Compound	Symmetry	System	Functional	Surface energy [J/m²]
Ac2O2Te	I4/mmm, no. 139	(103) slab	r2SCAN+rVV10	0.82
alpha-Ga2O3	R-3c	(0001) surface	r²SCAN	1.23
K4Zr6SbTe11	Pm, no. 6	(101) slab	r²SCAN	0.30
Li2Nb8Rh7Pt2	I4/mmm	(001) surface	r2SCAN+rVV10	0.56